Computed values

Within r2SCAN with hybrid band edges, the amorphous Al0.7Si0.3O1.2N0.3/monolayer WSe2 heterojunction (remark: a learned potential made the glass; this method failed its lab check) is found to have an electron barrier of 1.739 eV.
monolayer PbI2 on a Bi (0001) electrode was studied in r2SCAN+rVV10 with HSE06 band edges (remark: this method failed a lab check: a barrier's change between two contacts, against spectra), where its electron barrier equals -0.203 eV.
Within r2SCAN with HSE06 band edges, InBi on β-Ga2O3(001) (remark: this method failed its lab check) is found to have an electron barrier of 1.32 eV and a hole barrier of 2.86 eV.
monolayer Bi2Te3 on an Ag (110) electrode was studied in r2SCAN+rVV10 with HSE06 band edges (remark: this method failed a lab check: a barrier's change between two contacts, against spectra), where its electron barrier equals -0.989 eV and its hole barrier equals 1.427 eV.
amorphous Ti0.8Y0.2O1.9 on monolayer MoS2 was studied in r2SCAN with hybrid band edges (remark: a learned potential made the glass; this method failed its lab check), where its electron barrier equals 0.933 eV.
Within r2SCAN+rVV10 with HSE06 band edges, monolayer Bi2Se3 on a Sb (0001) electrode (remark: this method failed a lab check: a barrier's change between two contacts, against spectra) is found to have an electron barrier of -0.856 eV and a hole barrier of 1.628 eV.
CuAu (101) in contact with Si3N4 (10−10) (α-silicon nitride type) was studied in r2SCAN+rVV10 with HSE06 band edges, where its electron barrier equals 4.40 eV.
PdH on Si(110) was studied in r2SCAN with HSE06 band edges (remark: this method failed its lab check), where its electron barrier equals 0.72 eV and its hole barrier equals 0.40 eV.
3C-SiC (100) with a MnCoSi overlayer was studied in r2SCAN with HSE06 band edges (remark: this method failed its lab check), where its electron barrier equals 0.32 eV.
a CoSi (100) (P213)/CaAgAs (10-10) (P-62m) Schottky contact was studied in r2SCAN+rVV10 with HSE06 band edges (remark: this method failed a lab check: a barrier's change between two metals on one substrate), where its electron barrier equals 0.12 eV and its hole barrier equals -0.06 eV.
Within r2SCAN+rVV10 with HSE06 band edges, P-3m1 Sc2C(0001) on R3m GeTe(11-20) (remark: this method failed a lab check: a barrier's change between two metals on one substrate) is found to have an electron barrier of 0.07 eV and a hole barrier of 0.54 eV.
In2AsP (001) with a NbIr3 overlayer was studied in r2SCAN with HSE06 band edges (remark: this method failed its lab check), where its electron barrier equals 0.07 eV and its hole barrier equals 0.68 eV.
Within r2SCAN with HSE06 band edges, β-Ga2O3 (100) with a Hf2Cu overlayer (remark: this method failed its lab check) is found to have an electron barrier of -0.09 eV.
a Fe4N (100) (Pm-3m)/Bi2GeO5 (100) (Cmc21) Schottky contact was studied in r2SCAN+rVV10 with HSE06 band edges (remark: this method failed a lab check: a barrier's change between two metals on one substrate), where its electron barrier equals 1.09 eV.
Within r2SCAN with hybrid band edges, the amorphous Al0.8Si0.2O0.36N0.83/GaN heterojunction (remark: a learned potential made the glass; this method failed a lab check: barrier for electrons) is found to have an electron barrier of 2.039 eV.
Within r2SCAN with HSE06 band edges, F-terminated diamond (111) with a CaGe2 overlayer (remark: this method failed its lab check) is found to have an electron barrier of 2.66 eV and a hole barrier of 2.64 eV.
Within r2SCAN+rVV10 with HSE06 band edges, a Pd2Si (10-10) (P-62m)/SrSi6N8 (100) (Imm2) Schottky contact (remark: this method failed a lab check: a barrier's change between two metals on one substrate) is found to have an electron barrier of 2.06 eV and a hole barrier of 2.38 eV.
the amorphous Ti0.8Hf0.2O2/GaN heterojunction was studied in r2SCAN with hybrid band edges (remark: a learned potential made the glass; this method failed a lab check: barrier for electrons), where its electron barrier equals 0.748 eV.
Within r2SCAN with HSE06 band edges, CdTe (001) with a Fe overlayer (remark: this method failed a lab check: a barrier's change between two contacts on one III–V crystal; this method failed a lab check: a barrier's change between two nitrides or other such compounds on Si or Ge) is found to have an electron barrier of 0.43 eV and a hole barrier of 0.82 eV. In experiments on Fe on CdTe, the Schottky barrier for electrons is 0.78 eV (300 K, n-type, highest reported value).
Within r2SCAN+rVV10 with HSE06 band edges, a Re (10-10) (P63/mmc)/Bi2SiO5 (110) (Cmc21) Schottky contact (remark: this method failed a lab check: a barrier's change between two metals on one substrate) is found to have an electron barrier of 1.06 eV.
I41md TaAs(001) on I23 Bi12GeO20(100) was studied in r2SCAN+rVV10 with HSE06 band edges (remark: this method failed a lab check: a barrier's change between two metals on one substrate), where its electron barrier equals 0.90 eV.
the amorphous Nb0.8Ti0.2O2.4/monolayer WS2 heterojunction was studied in r2SCAN with hybrid band edges (remark: a learned potential made the glass; this method failed its lab check), where its electron barrier equals -0.155 eV and its hole barrier equals 2.971 eV.
InGaAs2 (001) with an Y overlayer was studied in r2SCAN with HSE06 band edges (remark: this method failed a lab check: a barrier's change between two contacts on one III–V crystal; this method failed a lab check: a barrier's change between two nitrides or other such compounds on Si or Ge), where its electron barrier equals -0.35 eV.
the amorphous Ti0.7Hf0.3O2/Si heterojunction was studied in r2SCAN with hybrid band edges (remark: a learned potential made the glass; this method failed its lab check), where its electron barrier equals 0.347 eV.